* Cl loss from SiH₂Cl₂* to give SiH₂Cl* and Cl* on the Si-terminated (111) facet of C54-type TiSi₂ already carrying 8.8 Si adatoms per nm², A = 1.36 nm²: rev-vdW-DF2 Cl-Si bond length in the transition state (breaking bond) 2.38 angstrom, magnitude of the TS imaginary frequency with the slab atoms held fixed 202 cm^-1, net Bader charge of the adsorbate at the transition state -0.18 e, zero-point energy contribution to the forward activation barrier -0.03 eV